Q: What does HSE06 give for a vacancy of C in C [Fd-3m] (charge -2, spin 1, about C3v symmetry, nucleus: C with 4 C at 1.54 to 1.55 Å, 2.45 Å from the atom with the most spin, mean of 6 alike)?
A: The A<sub>iso</sub>(¹³C) is 15.1 MHz, the b(¹³C) (where A∥ = a + 2b) is 1.88 MHz, the spin density integrated over the atom's Voronoi cell is 0.029 electrons, the s contribution to the site's PAW-sphere spin magnetisation is 0.004 electrons and the site-projected net spin of p character (PAW sphere) is 0.018 electrons.

Q: What does r2SCAN with a full core hole give for an O atom (neighbours Ga at 1.91 Å (which has 4 O), Zn at 1.97 Å (4 O), Zn at 2.05 Å (5 O), In at 2.63 Å (6 O); 1.75 Å from the defect) at an O vacancy (charge +2; the missing O was bonded to 1 In, 1 Ga and 1 Zn; nearest metals Ga at 1.7 Å, Zn at 2.4 Å, In at 2.9 Å, Zn at 3.1 Å and In at 3.6 Å) in a-InGaZnO<sub>4</sub> (cooling rate 270 K/ps) (1 eV smearing, energy calibration from the experimental ZnO peak position) (remark: such values missed their lab check; a learned potential made the glass; the structure isn't a minimum in HSE06)?
A: The O K-edge absorption onset at a cross section of 0.25 Mb is 531.67 eV, the E<sub>centroid</sub> (O K-edge XAS, 528–548 eV) is 538.30 eV, the O K-edge XAS peak position (1st of 3 peaks) is 532.7 eV, the energy of the 2nd of 3 maxima in the oxygen K-edge X-ray absorption spectrum is 535.2 eV and the energy of the 3rd of 3 absorption maxima at the oxygen K edge is 542.0 eV.

Task: estimate the PBEsol + Landauer transport result for Cu at the Σ3 (111)[1-10] STGB in bcc Mo (substitutional at Mo site, 1.45 solute atoms/nm²) (remark: the same calculation in r2SCAN missed its lab check on pure metals' clean boundaries; may not be converged).
Answer: ΔRA relative to the clean boundary -0.006 fΩ m², resistance-area product 0.766 fΩ m², average reflection probability R 49.0 % and ballistic Landauer conductance per unit area 0.6391 ×10¹⁵ S/m²

Q: What does r2SCAN+rVV10 give for 1H-MoSe<sub>2</sub> monolayer, free-standing, with one top-side Se point vacancy and one Pt atom (adsorption site on approach from below)?
A: The Bader effective charge of Pt, positive for electron loss is -0.13 e, the Hirshfeld moment on Pt is 0.00 μ_B, the M<sub>tot</sub> is 0 μ_B, the nearest-neighbour Pt–Se distance is 2.37 Å and the nearest-neighbour Pt–Mo distance is 2.73 Å.

Task: estimate the r2SCAN+rVV10 result for the etch step (*O)3SiCl + HF(g) → (*O)2SiClF + *OH (HF breaking the Si-O back bond) on amorphous SiO2 with 4.1 OH per nm² (at the Si that starts bonded to O at 1.61, O at 1.63, O at 1.64 and Cl at 2.01 Å, whose 1.64 Å bond breaks, 1.45 nm² cell) (remark: one patch of a glass that a learned potential made; one site of one small amorphous model; the surface is metastable, as it has a lower form).
Answer: outward supercell dipole with surface-bound products minus that of the starting surface 0.12 e Å

Q: What does rev-vdW-DF2 give for the formation of SiH<sub>2</sub>OC(CH<sub>3</sub>)(CHC(CH<sub>3</sub>)(O))* and H* from SiH<sub>3</sub>OC(CH<sub>3</sub>)(CHC(CH<sub>3</sub>)(O))* on the PtSi(011) surface terminated by Si atoms (axes chosen so that b < a < c) (remark: this method missed its lab check)?
A: The transition-state energy referenced to the vapor-phase reactant is -2.10 eV.

Task: estimate the DD-RSH-CAM result for an interstitial copper atom in cubic CeO<sub>2</sub> (remark: a lower state may be missing; this method missed its lab check on levels).
Answer: ZPL for capture of a valence-band hole (initial charge state +1) 2.62 eV, relaxation energy for hole capture in charge state +1 1.38 eV, average phonon energy for hole capture in charge state +1 45 meV, lower bound to the Huang-Rhys S factor for hole capture at a centre in charge state +1 30.8, crossing-point barrier for nonradiative multiphonon hole capture by the center in charge state +1 0.28 eV and PL peak position for radiative hole capture by the +1 charge state 1.24 eV

Task: estimate the LAK on r2SCAN geometries result for a Ga atom (neighbours O at 1.83, 1.85 and 1.88 Å; nearest metal Zn at 2.68 Å; 3.48 Å from the defect) with the most spin in its sphere at an O vacancy holding one H (charge 0; as H on metal; the missing O was bonded to 2 Ga and 2 Zn; nearest metals Ga at 1.8 Å, Zn at 2.6 Å, Zn at 2.8 Å, Zn at 3.3 Å and Ga at 3.4 Å) in amorphous Ga-Zn-O with Ga:Zn = 1:2 (remark: not checked against measurements; a learned potential made the glass; the isotropic part lacks core polarization; this form is never the stable one in HSE06).
Answer: Fermi contact term of the ⁶⁹Ga nucleus 1479 MHz, principal value of A(⁶⁹Ga) with the smallest magnitude 1404 MHz, intermediate-magnitude principal value of the ⁶⁹Ga hyperfine tensor 1405 MHz and ⁶⁹Ga hyperfine tensor eigenvalue of greatest magnitude 1627 MHz